Simulation summary

* gaseous MoCp2H, name: bis(cyclopentadienyl)hydridomolybdenum: ωB97M-V//ωB97X-D3(BJ) Mo 4d character of the added electron's orbital in the geometry-optimised anion 77 %, C 2p character of the added electron's orbital in the geometry-optimised anion 14 %, Mo 5s character of the added electron's orbital in the geometry-optimised anion 4 %, r_rms of the extra electron's orbital in the relaxed anion 1.6 Å